{"compound": "Mg3Cd2Zn3S8", "space_group": "Cmm2", "system": "on the lattice of Mg3Cd2Zn3Se8", "method": "PBE+D3(BJ)", "calculated band gap [eV]": 1.66}
{"compound": "Ni3AuCu2Sn2", "space_group": "Pm", "method": "DFT-PBEsol", "calculated band gap [eV]": 0.00}
{"compound": "CaZrO₃", "space_group": "P3m1, No. 156", "system": "-2% biaxial strain in the (0001) plane", "method": "DFT (LDA)", "calculated band gap [eV]": 3.52}
{"compound": "B1 NaH", "system": "-2.4% uniaxial strain along [001]", "method": "HSE06@PBE", "calculated band gap [eV]": 4.87}